bimolecular gas-phase exchange RhF6 + Ga(CH3)3 → Rh(CH3)F5 + Ga(CH3)2F by r2SCAN-D4 on a saddle from the learned potential OrbMol-v2 (remark: not checked against measurements; DFT didn't confirm this saddle) -> transition-state electronic energy relative to the separated reactants (quartet path, step 2 of 2) -194.6 kJ/mol
the gas-phase protolysis MoHCp(CO)3 + CH3OH → Mo(CH3O)Cp(CO)3 + H2 by PW6B95-D3(BJ) on a saddle from the learned potential OrbMol-v2 (remark: not checked against measurements; DFT didn't confirm this saddle) -> electronic energy of the singlet transition state relative to the separated reactants 215.0 kJ mol⁻¹
gas-phase ligand exchange Rh(Me-amd)(CO)2 + Al(CH3)3 → Rh(CH3)(CO)2 + Al(Me-amd)(CH3)2, Me-amd: N,N'-dimethylacetamidinate by PW6B95-D3(BJ) on a saddle from the learned potential OrbMol-v2 (remark: not checked against measurements; DFT didn't confirm this saddle) -> saddle-point electronic energy relative to the reactant asymptote on the singlet PES (step 2 of 2) -151.2 kJ mol⁻¹